Calculated properties

## Cs2MgH2F2 (I4/mmm), -1.5% uniaxial strain along [001]
PET-MAD-S 1.6 (machine-learned potential) results
strain energy per atom: 0.482 meV atom⁻¹
tension-positive uniaxial stress: -0.551 GPa

## fcc platinum
GFN1-xTB (tight binding) results
C11: 198.6 GPa
C12: 188.8 GPa
C44: -15.35 GPa
observed: C11 = 347 GPa (cubic, single crystal, 298 K), C12 = 250.7 GPa (fcc, 298 K), C44 = 76.5 GPa (single crystal, 300 K)

## PbSiGe2 (P-4m2)
optB88-vdW results
bulk modulus K: 47 GPa

## ordered WS1.5Se0.5, two-dimensional structure, on the lattice of Re2S3Se
HSE06 results
theoretical lowest direct band-gap energy E_dir: 2.329 eV

## cubic zirconia
PBE results
E_form: -3.37 eV/atom
observed: ZrO2 (monoclinic, P21/c): formation enthalpy = -1094.3 kJ/mol (298 K)

## In2GaSb3 (Imm2)
r²SCAN results
mean atomic volume: 33.0 A^3/atom

## NaTlCl3 (Fm-3m)
r²SCAN results
mean atomic volume: 33.6 A^3/atom

## ordered In0.5Ga0.5Se (I222)
PET-MAD-S 1.6 (machine-learned potential) results
remark: without LO-TO splitting
maximum zone-center phonon frequency (no LO-TO splitting): 255 cm^-1